HSE06 run on oxygen vacancy (V_O) close to the interface of gallium-terminated GaAs(001) with HfO2, 2.3 Å into the amorphous HfO2 from interface 2, the lower cation-terminated (001) face of GaAs against HfO2, at a site bonded to 3 Hf (remark: one site in one model; shallow levels aren't counted; the defect moves or rebonds away from this site; a lower structure may be missing) finished: charge state stable throughout the band gap of GaAs = 2 e